LAK gives rhombohedral Ta2Nb3W in R-3m an electronic DOS in a window of about ±0.2 eV centered on the Fermi energy of 0.283 states/eV per atom.
DFT (LDA) predicts that tetragonal SrPb2Bi in P4/mmm (+1.6% biaxial strain in the (110) plane) (remark: doubtful) has an electronic DOS in a window of about ±0.2 eV centered on the Fermi energy of 0.560 states/eV per atom.
DFT-PBEsol predicts that cubic Sc6Al2CN in Fm-3m (+2.4% uniaxial strain along [111]) has an electronic DOS in a window of about ±0.2 eV centered on the Fermi energy of 0.338 states/eV per atom, a ΔE vs. the undeformed cell of 6.237 meV/atom and a uniaxial stress (+ tensile, − compressive) of 4.775 GPa.
optB88-vdW gives orthorhombic VMo5 in Cmmm an electronic DOS in a window of about ±0.2 eV centered on the Fermi energy of 0.560 states/eV per atom.
DFT-HSE06 gives Ir2Pt in I4/mmm an electronic DOS in a window of about ±0.2 eV centered on the Fermi energy of 0.880 states/eV per atom and a Fermi velocity averaged over the Fermi surface of 5.947 10⁵ m/s.
DFT-r2SCAN gives MgAg6Al in P-6m2 an electronic DOS in a window of about ±0.2 eV centered on the Fermi energy of 0.321 states/eV per atom.
DFT-PBEsol gives tetragonal MoRu2Si in P4/mmm an electronic DOS in a window of about ±0.2 eV centered on the Fermi energy of 0.597 states/eV per atom, a Fermi velocity averaged over the Fermi surface of 5.196 10⁵ m/s, a GH of 148.7 GPa, a Young's modulus (Voigt–Reuss–Hill average) of 382.5 GPa, a C11 of 532.0 GPa and a C12 of 134.1 GPa.
DFT-r2SCAN predicts that CaCuP in P63/mmc has an electronic DOS in a window of about ±0.2 eV centered on the Fermi energy of 0.087 states/eV per atom.
DFT-PBEsol gives hexagonal Ti4GaGe in P-6m2 an electronic DOS in a window of about ±0.2 eV centered on the Fermi energy of 0.958 states/eV per atom, a GH of 75.28 GPa, a Young's modulus (Voigt–Reuss–Hill average) of 191.1 GPa, a C11 of 247.9 GPa, a C12 of 111.4 GPa and a C13 of 70.92 GPa.
DFT-r2SCAN gives tetragonal AgPt2Ga in I4/mmm (on the lattice of MgPt2Ga) an electronic DOS in a window of about ±0.2 eV centered on the Fermi energy of 0.241 states/eV per atom, a Fermi velocity averaged over the Fermi surface of 10.42 10⁵ m/s, a ħω_p (directional average) of 7.214 eV, an ωp (basal plane) of 6.420 eV, a c-axis unscreened plasma energy of 8.584 eV and a direction-averaged ρλ of 10.80 10⁻¹⁶ Ω m².
WC predicts that trigonal LaAu2ZnAl2 in P-3m1 has an electronic DOS in a window of about ±0.2 eV centered on the Fermi energy of 0.533 states/eV per atom.
DFT-PBEsol gives tetragonal BaLuTe2 in P4/mmm an electronic DOS in a window of about ±0.2 eV centered on the Fermi energy of 0.486 states/eV per atom, a Fermi velocity averaged over the Fermi surface of 6.065 10⁵ m/s, a GH of 20.11 GPa, a Young's modulus (Voigt–Reuss–Hill average) of 52.22 GPa, a C11 of 69.06 GPa and a C12 of 55.96 GPa.
DFT (LDA) gives orthorhombic Ni5Pb in Cmmm an electronic DOS in a window of about ±0.2 eV centered on the Fermi energy of 1.622 states/eV per atom and a largest on-site spin moment of 0.000 μ_B.
DFT-r2SCAN predicts that tetragonal Cu5AgSi in P4/mmm (on the lattice of Pd5AgSi) has an electronic DOS in a window of about ±0.2 eV centered on the Fermi energy of 0.377 states/eV per atom.
WC gives trigonal HfNbSnC in P-3m1 an electronic DOS in a window of about ±0.2 eV centered on the Fermi energy of 0.367 states/eV per atom.
r²SCAN+rVV10 gives Ru2CuAl in P4mm an electronic DOS in a window of about ±0.2 eV centered on the Fermi energy of 0.568 states/eV per atom and a Fermi velocity averaged over the Fermi surface of 2.365 10⁵ m/s.